First-principles data

CaYRh4Ge4 [P4/mmm], Zr substituting for Y, 1 in 4
functional: HSE
substitution energy: 1.19 eV